Computed values

C2H2 adsorbed on Ir(111) by rev-vdW-DF2 → shortest bond from adsorbate C to surface Ir 2.03 Å, longest C-H bond length within the adsorbate 1.10 Å, C-C bond length within the adsorbate 1.41 Å